DFT results

HfZrTiS₆ (P3m1, #156) was studied in HSE06+D3(BJ), where its E_form equals -1.8 eV/atom. ordered Mg₀.₂₅Zn₀.₇₅WO₄ (P2, #3) was studied in PET-OMAD-S+D3(BJ) (machine-learned potential) (remark: without LO-TO splitting), where its highest-frequency Γ mode without LO–TO splitting equals 894 cm⁻¹. Within GGA-PBEsol, MnNbAl (P6₃/mmc, #194) is found to have a θD from elastic constants of 420.6 K. GdRu₂ (Fd-3m, #227) was studied in MACE-MPA-0 (machine-learned potential) (remark: not the ground state), where its lowest optical phonon frequency at Γ (imaginary shown as negative) equals 69.57 cm⁻¹. Within GGA-PBEsol, GaBP₂ (Pmc2₁, #26) is found to have a θD from elastic constants of 622.3 K. Mn₂Nb₅ (R-3m, #166) was studied in r²SCAN, where its density of states within about 0.2 eV of the Fermi energy equals 0.763 states/eV per atom. Ti3WRu2 (P4/mmm) was studied in HSE, where its theoretical energy gap equals 0.0 eV. In7PAs6 (R3m) (at 8 GPa) was studied in r²SCAN, where its mean atomic volume equals 25 Å^3/atom.